Computed values

cubic LiNi2Si (space group Fm-3m, cubic), at the lattice parameters of LiCu2Si by PBEsol -> mean distance to the closest neighbouring atom 2.463 angstrom, average of the 8 shortest interatomic distances from the Ni site 2.463 angstrom
tetragonal CGe2Si (space group P-4m2, tetragonal), -3% strain along [001], no Poisson relaxation by r2SCAN -> mean distance to the closest neighbouring atom 2.128 angstrom, shortest Si nearest-neighbour distance 2.295 angstrom, maximum first-shell bond length around silicon 2.295 angstrom